Calculated properties

| Compound | Case | Functional | Remark | Net W growth per cycle (200 °C) [atoms/nm²] | Net W growth per cycle (300 °C) [atoms/nm²] | Net W growth per cycle (400 °C) [atoms/nm²] |
|---|---|---|---|---|---|---|
| thermal ALD of W on W(110) from W(C6H6)2, then CH3CH2OH | doses: 10 Pa for 2 s then 100 Pa for 10 s, with 5 s purges | a mean-field microkinetic model on optB88-vdW//rev-vdW-DF2 (worse than guessing on published processes) | this model missed its lab check; the model has no sink for the precursor's carbon, so any that stays limits growth; no growth of W, with solid C favoured; that may be false, as this functional puts deposition too far uphill | 0.00 | 0.00 | 0.00 |